BaMn<sub>2</sub>Sn<sub>2</sub> (No. 139)
functional: r²SCAN
B<sub>0</sub>: 49 GPa

beta-SiB<sub>3</sub>
functional: r2SCAN+rVV10
B<sub>0</sub>: 165 GPa

TmCuS<sub>2</sub> (No. 62)
functional: r²SCAN
B<sub>0</sub>: 81 GPa

Li<sub>3</sub>MgPd<sub>2</sub> (No. 25)
functional: r2SCAN+rVV10
B<sub>0</sub>: 57 GPa